At the HISS + one-dimensional multiphonon theory with HSE06 coupling level, vanadium at the silicon position neighboring arsenic at the silicon position in 4H-SiC (on the hexagonal site of Si and the quasi-cubic site of Si, net spin 0 μB at charge +2 and 1 μB at charge +1) (remark: the pair isn't bound at some charges; other routes probably dominate; such values missed their lab check badly, and real capture can be far faster) shows a hole capture cross section by direct multiphonon emission at 300 K for the defect in charge state +1 of 3e-20 cm². According to r²SCAN + one-dimensional multiphonon theory with HSE06 coupling, As$_{Al}$ in alpha-Al$_2$O$_3$ (net spin 0 μB at charge +2 and 1 μB at charge +1) (remark: one charge is never the lowest (negative U); such values missed their lab check badly, and real capture can be far faster) has a hole capture cross section by direct multiphonon emission at 300 K for the defect in charge state +1 of 6.6e-20 cm².